Calculated properties

- clean Ru(0001) vs. SiOCH modelled as methylated a-SiO2 with 2.8 Si-CH3/nm² and 1.4 OH/nm², initial uptake of bis(2,4-dimethylpentadienyl)ruthenium with no inhibitor, precursor gas at 10 Pa: transition-state theory on optB88-vdW//r2SCAN+rVV10 (no better than guessing on published processes) (remark: r2SCAN+rVV10 missed its lab check on sticking probabilities; first steps on ideal surfaces, not a film's selectivity; one patch of a glass that a learned potential made; the slab may have a lower form; this approach missed its lab check on selectivity; uptake on Ru(0001) may be too high; uptake on SiOCH may be too low) log10 of the Ru(0001)/SiOCH uptake rate ratio at 150 °C 7.7, log10 of the Ru(0001)/SiOCH uptake rate ratio at 250 °C 7.0, log10 of the Ru(0001)/SiOCH uptake rate ratio at 350 °C 6.6